Computed values

Task: estimate the r2SCAN result for BaSr2RhO5 (010) (space group #71) (5.9 Å thick film).
Answer: surface energy γ 1.37 J m⁻²

Q: What does SCAN+rVV10 give for HgS (100) (space group #59) (4.2 Å thick film) (remark: doubtful: it includes the strain energy of another functional's geometry)?
A: The surface energy γ is 0.22 J m⁻².